Calculated properties

With HISS, we obtain for the (101) facet of InLa3Mg2 (space group P4/mmm, tetragonal) (14.8 Å film) a theoretical electronic band gap of 0.00 eV. Calculations on Ag2Cl3Rb (space group Immm, orthorhombic) with r2SCAN+D3(BJ) yield a theoretical electronic band gap of 1.88 eV. With HSE06 hybrid DFT, we obtain for CdHg2Zn3Te6 (space group Pmm2) a theoretical electronic band gap of 1.14 eV. With r2SCAN meta-GGA, we obtain for the (110) facet of BaPdSr3 (space group Cmc21, orthorhombic) (14.8 Å film) a theoretical electronic band gap of 0.00 eV. With HSE06 hybrid DFT, we obtain for BaCoSeSO8 (space group Cm) a theoretical electronic band gap of 4.61 eV. Calculations on K2CeAg2S4 (space group C2/m) with HSE06 hybrid DFT yield a theoretical electronic band gap of 1.42 eV. With HSE06 hybrid DFT, we obtain for the (100) facet of Al3Pt4Zn (space group I4/mmm, tetragonal) (6.0 Å film) a theoretical electronic band gap of 0.00 eV. With GGA-PBEsol, we obtain for the (100) surface of ScGeTaO6 (space group P42nm) (9.3 Å film) a theoretical electronic band gap of 2.61 eV. Calculations on the (010) facet of Ag2CaF8Zn (space group C2/m, monoclinic) (3.4 Å film) with r2SCAN meta-GGA yield a theoretical electronic band gap of 0.00 eV. Calculations on the (100) surface of Ni4Cu3Al (space group I4/mmm) (5.4 Å film) with N12 yield a theoretical electronic band gap of 0.00 eV. Calculations on the (10-11) surface of La4Ga2Al (space group R-3m) (13.3 Å film) with r2SCAN meta-GGA yield a theoretical electronic band gap of 0.00 eV. With HSE03, we obtain for a 2D sheet of BiGeScTe4 (space group R3m, rhombohedral) (1 layer) a theoretical electronic band gap of 1.18 eV. With DFT-LDA, we obtain for clinopyroxene CaGe2O6Zn (space group C2/c, monoclinic) a theoretical electronic band gap of 2.57 eV. Calculations on the (110) surface of Heusler ScPd2Al (space group Fm-3m) (11.1 Å film) with HSE06 hybrid DFT yield a theoretical electronic band gap of 0.00 eV. With HSE06 hybrid DFT, we obtain for a slab model of the (10-10) surface of AlF6K2 (about 10 Å thick (on the ordered crystal's own axes), with Rb for the outermost K) a theoretical electronic band gap of 0.00 eV. Calculations on a 2D sheet of MoS5SeTa2 (space group Cm, monoclinic) (1 layer) with HSE06+D3(BJ) yield a theoretical electronic band gap of 0.00 eV. With HSE12, we obtain for δ-tungsten carbide a theoretical electronic band gap of 0.00 eV. In experiments on it, the band gap is 0 eV (a metal, no gap). With HSE06+D3, we obtain for a 2D sheet of CaO6S2 (space group R3, rhombohedral) (2 layers) a theoretical electronic band gap of 7.38 eV. Calculations on I6KLaLiNa (space group R3, rhombohedral) with HSE06 hybrid DFT yield a theoretical electronic band gap of 4.66 eV. Calculations on the (001) facet of O5Sc2Ti (space group Cmcm, orthorhombic) (10.0 Å film) with HSE03 yield a theoretical electronic band gap of 4.99 eV. Calculations on B2Co2Nd (space group I4/mmm, tetragonal) with PBEsol+U yield a theoretical electronic band gap of 0.00 eV. With HSE06 hybrid DFT, we obtain for ZrTa3W8 (space group P3m1) a theoretical electronic band gap of 0.00 eV. With HSE06 hybrid DFT, we obtain for the (001) surface of HgP2 (space group P43212) (14.7 Å film) a theoretical electronic band gap of 1.96 eV. Calculations on Cu3Ga (space group Pmmn, orthorhombic) with optB88-vdW yield a theoretical electronic band gap of 0.00 eV.